Computed values

- Yb2PtGe6 [Amm2]: r2SCAN meta-GGA optical absorption per unit volume of a small spherical particle in water between 400 and 700 nm 17 μm²/μm³, optical absorption per unit volume of a small spherical particle in water between 700 and 1350 nm 4.4 μm²/μm³
- La2YAl2 [P4/mbm]: r2SCAN meta-GGA optical absorption per unit volume of a small spherical particle in water between 400 and 700 nm 24 μm²/μm³, optical absorption per unit volume of a small spherical particle in water between 700 and 1350 nm 6.4 μm²/μm³
- ScNiZn5 [P4/mmm]: r2SCAN meta-GGA optical absorption per unit volume of a small spherical particle in water between 400 and 700 nm 20 μm²/μm³, optical absorption per unit volume of a small spherical particle in water between 700 and 1350 nm 4.6 μm²/μm³
- Ba2RhPt3Bi4 [P-4m2]: r²SCAN+rVV10 optical absorption per unit volume of a small spherical particle in water between 400 and 700 nm 21 μm²/μm³, optical absorption per unit volume of a small spherical particle in water between 700 and 1350 nm 7.6 μm²/μm³
- NiPdSn4 [P4/mmm]: r2SCAN meta-GGA optical absorption per unit volume of a small spherical particle in water between 400 and 700 nm 13 μm²/μm³, optical absorption per unit volume of a small spherical particle in water between 700 and 1350 nm 5.0 μm²/μm³
- Ca2NbNi3As4 [P-4m2]: r2SCAN meta-GGA optical absorption per unit volume of a small spherical particle in water between 400 and 700 nm 17 μm²/μm³, optical absorption per unit volume of a small spherical particle in water between 700 and 1350 nm 7.4 μm²/μm³
- PrAg2Si2 [I4/mmm]: r2SCAN meta-GGA optical absorption per unit volume of a small spherical particle in water between 400 and 700 nm 16 μm²/μm³, optical absorption per unit volume of a small spherical particle in water between 700 and 1350 nm 6.6 μm²/μm³
- Zr2RhAu6 [C2/m]: r2SCAN meta-GGA optical absorption per unit volume of a small spherical particle in water between 400 and 700 nm 12 μm²/μm³, optical absorption per unit volume of a small spherical particle in water between 700 and 1350 nm 4.8 μm²/μm³